Calculated properties

orthorhombic Ta3N5, Mo_i center / r²SCAN (remark: the spin is unsure; a lower state may be missing) / local moment on the Mo atom (charge +4, in its PAW sphere): 1.36 μB
unmodified anatase TiO2(101), etch step Cl2(g) → Cl (on 1 O) + Cl (on 1 Ti) (Cl2 breaking its Cl-Cl bond), simulation cell with a 1.16 nm² cross-section parallel to the surface / transition-state theory on HSE06-D3(BJ)//r²SCAN+rVV10 (remark: not checked against measurements) / log10 of the rate of crossing the barrier in s⁻¹ (from the gas at 1 Torr, per free site, 25 °C): -5.5 / log10 of the rate of crossing the barrier in s⁻¹ (from the gas at 1 Torr, per free site, 250 °C): -2.2 / log10 of the rate of crossing the barrier in s⁻¹ (from the gas at 1 Torr, per free site, 600 °C): -0.2 / log10 of the rate constant of crossing the barrier in s⁻¹ (from the adsorbed state, 25 °C): -3.0 / log10 of the rate constant of crossing the barrier in s⁻¹ (from the adsorbed state, 250 °C): 3.4 / log10 of the rate constant of crossing the barrier in s⁻¹ (from the adsorbed state, 600 °C): 6.8
HfO2 with the monoclinic P21/c structure and dual cation substitution by Al (6.25%) and V (6.25%), cell and ions relaxed to zero stress, single Hf28Al2V2O64 SQS cell / r²SCAN (remark: not checked against measurements) / shortest edge of the pseudocubic cell: 5.084 Å / middle edge of the pseudocubic cell: 5.104 Å / longest edge of the pseudocubic cell: 5.322 Å
a-InGaZnO4 (low density, 5.53 g/cc), In atom (bonded to 6 O at 2.11 to 2.24 Å), defect-free, melt-quenched sample 8 / r²SCAN (remark: such values missed their lab check, which had only other elements; a learned potential made the glass) / quadrupole coupling C_Q of ¹¹⁵In: 146 MHz / field-gradient asymmetry η: 0.50
inward hopping of H at the Pd (111) facet, H areal density 1.7 × 10¹⁴ cm⁻², depth 0–2.15 Å → 2.15–4.3 Å, lowest-energy subsurface site in each range, w/o tunneling / RPBE + harmonic transition-state theory on rescaled rev-vdW-DF2 geometries and vibrations / log10 of the rate constant in s⁻¹ (200 °C): 9.6 / log10 of the rate constant in s⁻¹ (300 °C): 10.2 / log10 of the rate constant in s⁻¹ (400 °C): 10.6
AlNi (space group #221), Cu_Al center, element-rich limits at μ_i = μ_i(pure element) or where a vacancy formation energy reaches zero, other compounds neglected / PBEsol on r²SCAN geometries (remark: not checked against measurements) / solution energy (Ni-rich, Cu from bulk Cu): -0.19 eV / solution energy (Al-rich, Cu from bulk Cu): 0.93 eV
clean Cu(111), tetrakis(dimethylamido)hafnium adsorbed on a full inhibitor layer of iodoethane (bound by EtI → C2H5* + I*; 2.7 per nm²), 1.48 nm² supercell, gas pressure 10 Pa / transition-state theory on r²SCAN+rVV10 (remark: not checked against measurements; with estimated vibrations) / log10 of the equilibrium fractional coverage by the intact molecule, ignoring reactions (250 °C): -8.9
gas-phase ion-pair formation e⁻ + GaMe3 → GaMe2⁺ + CH3⁻ + e⁻ / ωB97M-V//ωB97X-D3(BJ) (remark: not checked against measurements) / thermochemical threshold energy at 0 K: 9.06 eV
metathesis reaction TaF5 + SiH2Cl2 → TaHF4 + SiHCl2F in the gas phase / PBE0-D3(BJ)//ωB97X-D3(BJ) (remark: not checked against measurements) / reaction enthalpy at 298 K: 29.9 kJ/mol
amorphous phase of In-Ga-Zn-O with 5:1:6 cation stoichiometry, In atom (with a share of the trapped electrons; neighbours O at 2.18, 2.22, 2.24 and 2.34 Å; nearest metal Zn at 2.73 Å; 2.71 Å from the defect) at interstitial H (charge -1; as a hydroxyl; nearest metals Zn at 2.3 Å, Zn at 2.4 Å, In at 2.7 Å, In at 2.7 Å and In at 3.1 Å) / r²SCAN ΔSCF (remark: not checked against measurements; a learned potential made the glass; metals trap two of the electrons, and in HSE06 such forms are almost never as stable as charge +1; includes a lasting rearrangement of the glass; without the cell's charged background, about 0.2 eV higher per unit of positive charge) / core-level In 3d binding-energy shift (relative to its element's mean in the defect-free film): -0.14 eV
Si–Si cleavage step in silicon wet etching by aqueous OH⁻ with N(CH3)4⁺ (cluster model Si(SiH3)2(OH)-SiH3), with 3 extra water molecules treated explicitly, 1 mol L⁻¹ preassembled etchant, via an associative pathway / PBE0-D3(BJ)/SMD//B3LYP-D4 (remark: this method missed its lab check) / Gibbs energy of the product complex relative to the separated reactants (25 °C): -77.9 kJ/mol
lone Cr atom on a one-layer-thick, defect-free h-BN membrane without a substrate, relaxed adsorption geometry / r²SCAN+rVV10 / Bader charge of Cr: 0.10 e / Hirshfeld moment of Cr: 5.64 μB / net spin moment: 6 μB / shortest Cr-N distance: 2.62 Å
Ni3InN (space group Pm-3m), r2SCAN structure / GGA-PBEsol / ballistic conductance per area (across the (001) plane): 0.359 ×10¹⁵ S/m² / ballistic conductance per area (across the (110) plane): 0.375 ×10¹⁵ S/m² / ballistic conductance per area (across the (111) plane): 0.388 ×10¹⁵ S/m²
gas-phase reaction e + CH2FCN → CHFCN + H⁺ + 2e, parent molecule: fluoroacetonitrile / ωB97M-V//ωB97X-D3(BJ) / thermochemical threshold energy at 0 K: 17.33 eV
gas-phase dissociation Ru(allyl)Cl(CO) → Ru(allyl)Cl + CO / r²SCAN-D4//ωB97X-D3(BJ) (remark: not checked against measurements) / bond dissociation energy at 0 K: 2.35 eV
monoclinic ZrO2(-111), hydroxylated (4.5 bridging OH per nm²), reaction O-H* + Ru(tmm)(CO)3 → O-Ru(CO)3(tmm·H)* (Ru(tmm)(CO)3 = tricarbonyl(trimethylenemethane)ruthenium) at a full inhibitor layer of acetylacetone (enol) (bound by Hacac + OH* → C5H7O2* + H2O; 3.0 per nm²), 1.33 nm² supercell, gas pressure 10 Pa / transition-state theory on HSE06-D3(BJ)//r²SCAN+rVV10 (remark: not checked against measurements; from a constrained structure, not a true saddle; the final products' energy is unknown; with estimated vibrations) / log10 of the net rate per site in s⁻¹, ignoring competing reactions (150 °C): -38.5 / log10 of the net rate per site in s⁻¹, ignoring competing reactions (250 °C): -31.2 / log10 of the net rate per site in s⁻¹, ignoring competing reactions (350 °C): -26.3
reactant complex of the gas-phase abstraction Rh(Me-amd)(CO)2 + OH → Rh(CH3NC(CH2)NCH3)(CO)2 + H2O, doublet; Me-amd: N,N'-dimethylacetamidinate / ωB97X-D3(BJ) / C-H distance (bond that the reaction breaks): 1.10 Å / C-H Mayer bond order (bond that the reaction breaks): 0.93 / O-H distance (bond that the reaction forms): 2.97 Å / O-H Mayer bond order (bond that the reaction forms): 0.00
non-crystalline In-Zn oxide of metal composition In:Zn = 1:5, O atom (bonded to 4 Zn; 3.98 Å from the defect) at an O vacancy holding two H (charge +2; as one H on metal and a hydroxyl; the missing O was bonded to 3 In; nearest metals In at 2.1 Å, In at 2.2 Å, In at 2.9 Å, Zn at 3.5 Å and In at 3.6 Å) / HSE06 on r²SCAN geometries (remark: such values missed their lab check; a learned potential made the glass) / quadrupole coupling C_Q of ¹⁷O: -1.98 MHz
IrSi (space group #62), single Ir self-diffusion hop by the vacancy mechanism, 2.83 Å hop along (-0.5, 0, 0.09) in fractional coordinates / RPBE (remark: not checked against measurements; the crystal distorts easily, so it may depend on the cell; may depend on the cell's size; another atom leaves its site on the way) / energy barrier: 2.44 eV
gas-phase ligand exchange TiCpCl3 + BH3 → TiHCpCl2 + BH2Cl / PW6B95-D3(BJ)//ωB97X-D3(BJ) (remark: not checked against measurements) / reaction enthalpy at 298 K: 52.0 kJ/mol
monoclinic HfO2, Sn_Hf-Sn_Hf, charge 0, atom: O with 2 Sn at 2.04 to 2.11 Å and 1 Hf at 2.07 Å, 2.0 Å from the defect / HSE06 ΔSCF on r²SCAN geometries (remark: such values missed their lab check) / core-level O 1s binding-energy shift (relative to the same site in the perfect crystal): 0.08 eV / core-level O 1s binding-energy shift (relative to the mean over O's sites in the perfect crystal): -0.18 eV
GaN (space group #186), wurtzite phase, under pure shear stress on the (10-11) plane in the [-12-10] direction / GGA-PBEsol / true shear stress (at 1.4% shear strain): 1.45 GPa / true shear stress (at 3.5% shear strain): 3.61 GPa / true shear stress (at 7% shear strain): 7.11 GPa / true shear stress (at 10.5% shear strain): 10.4 GPa / true shear stress (at 14% shear strain): 13.4 GPa / true shear stress (at 17.5% shear strain): 16.1 GPa
zinc blende BN, diffusion of N-site P via N vacancies, path: the lowest for long-range travel, charge +1 / HSE (remark: not checked against measurements) / migration barrier: 7.29 eV / migration volume (positive if pressure raises the barrier): 3.5 Å³ / slope of the migration barrier with tensile biaxial strain in the (001) plane (minimum over orientations): -380 meV/% / slope of the migration barrier with tensile biaxial strain in the (001) plane (maximum over orientations): 253 meV/% / slope of the migration barrier with tensile strain under uniaxial stress along [110] (minimum over orientations): -253 meV/% / slope of the migration barrier with tensile strain under uniaxial stress along [110] (maximum over orientations): 167 meV/%
amorphous phase of In-Ga-Zn-O with 1:1:2 cation stoichiometry, O atom (bonded to 1 In, 2 Ga and 1 Zn at 1.88 to 2.11 Å), defect-free, melt-quenched sample 4 / r²SCAN with semicore states (remark: such values missed their lab check; a learned potential made the glass) / quadrupole coupling C_Q of ¹⁷O: 3.21 MHz